DFT results

Q: What does transition-state theory on r2SCAN+rVV10 give for the reaction H* + H* → H2(g) (recombinative desorption) at neighbouring atoms of two dimers in one row (Si-H and Si-H) on otherwise clean Si(001)-2×1, with one As atom just under the site (2.36 nm² cell) (remark: this method missed its lab check on barriers; a bare dimer is flat rather than buckled in some state; its electronic state is in doubt; the path was followed in a higher electronic state)?
A: The log₁₀ of the first-order rate constant for barrier crossing at 400 °C, in s⁻¹ is -3.4, the log₁₀ of the first-order rate constant for barrier crossing at 600 °C, in s⁻¹ is 0.6, the log₁₀ of the first-order rate constant for barrier crossing at 800 °C, in s⁻¹ is 3.1 and the log₁₀ of the first-order rate constant for barrier crossing at 1000 °C, in s⁻¹ is 4.8.